Calculated properties

formula  space group  method  absorption of a small sphere in water (400 to 700 nm) [μm²/μm³]  absorption of a small sphere in water (700 to 1350 nm) [μm²/μm³]
Y8GeSe3S3  R-3m  r²SCAN  30  11
SrPt$_{2}$Zn$_{2}$  I4/mmm  r²SCAN  22  5.2
Zr2TiAl3  P63/mmc  r²SCAN  14  4.4
Mg$_{2}$RuAl  P4mm  r²SCAN  16  5.4